MnCo4 in I4/m, (101) surface, 8.7 Å film by DFT-r2SCAN -> specific surface energy 2.71 J/m²
BaZnBiSb in I4/mmm, (100) surface, 6.8 Å film by DFT-PBEsol -> DOS within ~0.2 eV of E$_F$ 0.557 states/eV per atom
TlGeSbBr6 in P312, (11-20) surface, 10.7 Å film by DFT-HSE06 -> ionization energy 6.76 eV
KCaBrI$_2$ in P2$_1$/m, monoclinic, (010) surface, 6.9 Å film by DFT-HSE06 -> CBM depth below vacuum 2.16 eV